## Cu2TlGaS4 (#82)
MACE-MPA-0 (machine-learned potential) results
bulk modulus B: 62 GPa

## Rb2SrIn (#123)
PBEsol results
bulk modulus B: 7 GPa

## V4WRu (#65)
PET-MAD-S 1.6 (machine-learned potential) results
bulk modulus B: 180 GPa

## LiPbBr3 (P21/m)
SevenNet-0 (machine-learned potential) results
bulk modulus B: 4 GPa

## ScPdZnSn (F-43m)
PET-MAD-S 1.6 (machine-learned potential) results
bulk modulus B: 90 GPa

## Sr4CdO5 (#139)
PBEsol results
bulk modulus B: 97 GPa

## Cu4SnAs10 (#160)
PET-OMat-S (machine-learned potential) results
bulk modulus B: 26 GPa

## Ga3AlP3N (Pmm2)
PBEsol results
bulk modulus B: 100 GPa